Calculated properties

Crystal; Space group; Case; Method; Remark; Result
Sn5Ge3; #8; ordering with Cm symmetry, 50% of pairs unlike; r²SCAN; -; formation energy from the elements 0.08 eV per atom
CuCoAl2; #123; -; revPBE; -; lowest zone-center optical phonon frequency (negative if imaginary) 150.2 cm^-1
Ni3Pd; Pm-3m; on the lattice of PdPt3; WC; doubtful; avg. Fermi velocity v_F 1.831 10⁵ m/s
In2PSb; #156; -; GGA-PBEsol; -; mean atomic volume 29.8 Å³ per atom